First-principles data

Formula & System & Functional & Remark & C_Q(¹⁷O) [MHz] & Asymmetry parameter of the nuclear quadrupole interaction \\
\hline
amorphous InGaZnO4 (cooled at 3 K/ps) & O atom (bonded to 4 In; 3.39 Å from the defect) at an O vacancy (charge 0; the missing O was bonded to 1 In, 1 Ga and 1 Zn; nearest metals Ga at 1.5 Å, Zn at 1.8 Å, In at 1.8 Å, In at 3.4 Å and Zn at 3.4 Å) & r2SCAN & such values missed their lab check; a learned potential made the glass; the sign means little, as η is near 1 & 1.84 & 0.92 \\